DFT results

[DFT (PBEsol)] ReZnSr2O6 (I4/m, tetragonal): density of states within about 0.4 eV of the Fermi level = 0.409 states/eV per atom, spin polarisation near the Fermi level = 54.80 %, largest spin moment on one atom = 0.732 μB
[TPSS] Sr5Ge3 (I4/mcm, tetragonal), Sr-site La (La_{Sr}) (4-fold site), with 5% lanthanum (remark: doubtful: the average over energy may be far from the value at the Fermi level itself, and can even change the other way): density of states within about 0.4 eV of the Fermi level = 0.424 states/eV per atom
[hybrid DFT (HSE06)] ZnPd5Se (P4/mmm, tetragonal): density of states within about 0.4 eV of the Fermi level = 0.210 states/eV per atom
[AM05] Pt3MnSr2Si4 (P-4m2, tetragonal): density of states within about 0.4 eV of the Fermi level = 0.547 states/eV per atom, spin polarisation near the Fermi level = -6.74 %, largest spin moment on one atom = 2.812 μB